First-principles data

rhombohedral Rh4Co [R-3m, #166], (11-20) surface plane, 6.6 Å film by DFT-PBEsol => density of states within about 0.2 eV of the Fermi level 1.659 states/eV per atom, spin polarisation near the Fermi level -10.88 %, largest spin moment on one atom 1.940 μB
cubic MgYAuCu [F-43m, #216], (110) surface plane, 4.7 Å film by DFT-r2SCAN => density of states within about 0.2 eV of the Fermi level 0.876 states/eV per atom
rhombohedral Mn [R-3m, #166], (0001) surface plane, 9.9 Å film by vdW-DF-cx => density of states within about 0.2 eV of the Fermi level 1.284 states/eV per atom
SrPd4Si2 [P42/mnm], (001) surface, 9.4 Å film by DFT (LDA) (remark: doubtful) => density of states within about 0.2 eV of the Fermi level 0.628 states/eV per atom
monoclinic Pd3Ni2 [C2/c, #15], (001) surface plane, 8.6 Å film by DFT-HSE06 => density of states within about 0.2 eV of the Fermi level 0.259 states/eV per atom, spin polarisation near the Fermi level -18.99 %, largest spin moment on one atom 1.483 μB
tetragonal Cu2PS4 [I-42m, #121], (101) surface plane, 13.8 Å film by DFT-PBEsol => density of states within about 0.2 eV of the Fermi level 0.869 states/eV per atom
triclinic Ni2Cu13 [P-1, #2], (100) surface plane, 8.1 Å film by SOGGA => density of states within about 0.2 eV of the Fermi level 0.468 states/eV per atom
monoclinic PdAuSn6Sb2 [C2, #5], (100) surface plane, 5.8 Å film by DFT-r2SCAN => density of states within about 0.2 eV of the Fermi level 0.438 states/eV per atom
monoclinic VSn2S4Se2 [C2/m, #12], two-dimensional structure, 2 layers by rev-vdW-DF2 => density of states within about 0.2 eV of the Fermi level 0.338 states/eV per atom, spin polarisation near the Fermi level 52.20 %, largest spin moment on one atom 0.906 μB
monoclinic La2PtGa [P21/m, #11], (010) surface plane, 10.8 Å film by DFT-r2SCAN => density of states within about 0.2 eV of the Fermi level 0.855 states/eV per atom
Ag, (311) surface plane, 7.3 Å film by DFT-HSE06 => density of states within about 0.2 eV of the Fermi level 0.222 states/eV per atom
tetragonal NbAu4Ag [P4/mmm, #123], (110) surface plane, 8.1 Å film by r2SCAN+SOC => density of states within about 0.2 eV of the Fermi level 0.566 states/eV per atom
monoclinic Mn2Fe3Co2 [C2/m, #12], (110) surface plane, 11.4 Å film by DFT-PBEsol => density of states within about 0.2 eV of the Fermi level 1.363 states/eV per atom, spin polarisation near the Fermi level -2.26 %, largest spin moment on one atom 2.519 μB
TiTaMnIr, (110)-cut slab, about 9 Å thick, with Pd for the outermost Ir by DFT-PBEsol => density of states within about 0.2 eV of the Fermi level 0.656 states/eV per atom
cubic CrIrGa2 [Fm-3m, #225], (110) surface plane, 10.7 Å film by MS-B86bl => density of states within about 0.2 eV of the Fermi level 0.369 states/eV per atom, spin polarisation near the Fermi level 3.86 %, largest spin moment on one atom 3.506 μB
ScRhCoIn [F-43m], (110) surface, 4.4 Å film by r2SCAN+rVV10 => density of states within about 0.2 eV of the Fermi level 0.841 states/eV per atom
monoclinic IrCu [C2/m, #12], (100) surface plane, 10.7 Å film by MS-B86bl => density of states within about 0.2 eV of the Fermi level 1.248 states/eV per atom
cubic YAuAgAl [F-43m, #216], (110) surface plane, 9.5 Å film by optB88-vdW => density of states within about 0.2 eV of the Fermi level 0.540 states/eV per atom
tetragonal WPd3 [I4/mmm, #139] by DFT-HSE06 => density of states within about 0.2 eV of the Fermi level 0.488 states/eV per atom, mean Fermi velocity 5.416 10⁵ m/s
orthorhombic CaYPt2 [Amm2, #38] by r2SCAN+SOC => density of states within about 0.2 eV of the Fermi level 0.454 states/eV per atom, mean Fermi velocity 4.956 10⁵ m/s
tetragonal ErV2Ga4 [I4/mmm, #139], (101) surface plane, 4.0 Å film by DFT-r2SCAN => density of states within about 0.2 eV of the Fermi level 0.659 states/eV per atom, spin polarisation near the Fermi level -9.20 %, largest spin moment on one atom 2.963 μB
monoclinic PtNi2Cu3 [Cm, #8], (010) surface plane, 5.2 Å film by vdW-DF-C09 => density of states within about 0.2 eV of the Fermi level 1.159 states/eV per atom, spin polarisation near the Fermi level -58.52 %, largest spin moment on one atom 0.617 μB
rhombohedral Pd3Se2 [R32, #155], (0001) surface plane, 5.2 Å film by optB88-vdW => density of states within about 0.2 eV of the Fermi level 1.059 states/eV per atom
tetragonal Ta2MoPd [P4/mmm, #123], (110) surface plane, 11.4 Å film by r2SCAN+SOC (remark: doubtful) => density of states within about 0.2 eV of the Fermi level 0.700 states/eV per atom